Simulation summary

We ran LDA on polar orthorhombic (Pca21) Hf0.5Zr0.5O2 with Ga on 12.5% of the cation sites and compensating vacancies on 3.12% of the O sites ((001) film at +2% biaxial strain, one quasi-random Hf14Zr14Ga4O62 cell, single domain, axis 1 the long one and 3 along the polarization as counted from fluorite) (remark: not checked against measurements; the polar phase is strongly distorted) and found that its C11 is 266 GPa, its C22 is 343 GPa, its C33 is 341 GPa, its C23 is 118 GPa, its C13 is 94 GPa and its C12 is 89 GPa.